Computed values

At the HSE06 level, TaRuCoPt (space group Pmmm) shows an electronic density of states near the Fermi level (within about 0.4 eV) of 0.299 states/eV per atom.
At the r2SCAN level, HgBiAs (space group #160) (remark: doubtful: it relaxed to a cell whose proportions differ from the given one's by over 8%) shows an electronic density of states near the Fermi level (within about 0.4 eV) of 0.145 states/eV per atom.
At the PBEsol level, Y2FeAu (space group #123) shows an electronic density of states near the Fermi level (within about 0.4 eV) of 1.015 states/eV per atom, a spin polarisation in the vicinity of the Fermi level of -33.44 %, a magnetocrystalline anisotropy energy (positive for an easy axis) of -0.252 meV/atom, a magneto-crystalline anisotropy energy (MAE) per volume (positive values favour an easy axis) of -1.990 MJ/m³ and a local orbital moment on the most magnetic species of 0.056 μ_B.
According to PBEsol, TiNbCo4 (space group #216) (superlattice with a 1 + 1 repeat) has an electronic density of states near the Fermi level (within about 0.4 eV) of 1.442 states/eV per atom, a spin polarisation in the vicinity of the Fermi level of -8.62 % and a largest local spin magnetic moment μ_spin of 0.350 μ_B.
At the r2SCAN level, ordered Zr0.5Ti0.5Pd2 (space group #65) shows an electronic density of states near the Fermi level (within about 0.4 eV) of 0.576 states/eV per atom.
At the PBEsol level, PuIr3B2 (space group P6/mmm) shows an electronic density of states near the Fermi level (within about 0.4 eV) of 1.006 states/eV per atom, a spin polarisation in the vicinity of the Fermi level of 79.66 % and a largest local spin magnetic moment μ_spin of 4.799 μ_B.
According to MS0, LiYbAg2SbP (space group #164) (superlattice with a 2 + 2 repeat) has an electronic density of states near the Fermi level (within about 0.4 eV) of 0.153 states/eV per atom.
According to HSE06, C15 TiCo2 (space group #227) has an electronic density of states near the Fermi level (within about 0.4 eV) of 0.852 states/eV per atom.
At the EV93 level, CuCd5 (space group P4/mmm) shows an electronic density of states near the Fermi level (within about 0.4 eV) of 0.356 states/eV per atom.
At the HSE06 level, MoMnFeGa (space group #216) shows an electronic density of states near the Fermi level (within about 0.4 eV) of 0.140 states/eV per atom.
At the HSE06 level, MnFeAl4 (space group P4/mmm) shows an electronic density of states near the Fermi level (within about 0.4 eV) of 0.074 states/eV per atom, a spin polarisation in the vicinity of the Fermi level of -78.98 % and a largest local spin magnetic moment μ_spin of 1.526 μ_B.
At the PBEsol+SOC level, Gd3InO (space group #221) shows an electronic density of states near the Fermi level (within about 0.4 eV) of 1.780 states/eV per atom, a largest local spin magnetic moment μ_spin of 6.742 μ_B and a maximum absolute local orbital moment of 0.105 μ_B.
At the HSE06 level, CaRu2SiGe (space group #107) shows an electronic density of states near the Fermi level (within about 0.4 eV) of 0.262 states/eV per atom.
At the v2-sregTM level, Au3Sn (space group Imm2) shows an electronic density of states near the Fermi level (within about 0.4 eV) of 0.339 states/eV per atom.
According to LDA, Cu4Ge2Se3S3 (space group #25) (superlattice with a 1 + 1 repeat) has an electronic density of states near the Fermi level (within about 0.4 eV) of 0.191 states/eV per atom.
According to r2SCAN, NiPtCu6 (space group #129) (superlattice with a 2 + 2 repeat) has an electronic density of states near the Fermi level (within about 0.4 eV) of 0.382 states/eV per atom.
At the TM level, Ca4Pt4ZnCd (space group #47) (superlattice with a 1 + 1 repeat) shows an electronic density of states near the Fermi level (within about 0.4 eV) of 0.394 states/eV per atom.
At the LDA level, Lu2NbVCo8 (space group #115) (superlattice with a 1 + 1 repeat) shows an electronic density of states near the Fermi level (within about 0.4 eV) of 1.431 states/eV per atom and a largest local spin magnetic moment μ_spin of 0.000 μ_B.
According to LDA, W2HfVS8 (space group Pma2) (2 + 2 superlattice) has an electronic density of states near the Fermi level (within about 0.4 eV) of 0.529 states/eV per atom.
At the PBEsol level, GdNiGe (space group P63/mmc) shows an electronic density of states near the Fermi level (within about 0.4 eV) of 0.800 states/eV per atom, a spin polarisation in the vicinity of the Fermi level of -5.66 % and a largest local spin magnetic moment μ_spin of 6.790 μ_B.
At the vdW-DF-C09 level, IrGe (space group #62) shows an electronic density of states near the Fermi level (within about 0.4 eV) of 0.513 states/eV per atom.
At the OFR2 level, Hg2BiSbAs2 (space group #7) (superlattice with a 2 + 2 repeat) (remark: doubtful: the k-mesh, or the interpolation on it, may be too coarse) shows an electronic density of states near the Fermi level (within about 0.4 eV) of 0.259 states/eV per atom.
At the PBEsol level, Zr6SnPb (space group #187) (superlattice with a 1 + 1 repeat) shows an electronic density of states near the Fermi level (within about 0.4 eV) of 0.972 states/eV per atom.
At the r2SCAN+SOC level, Sc2RuLi (space group Fm-3m) shows an electronic density of states near the Fermi level (within about 0.4 eV) of 0.623 states/eV per atom.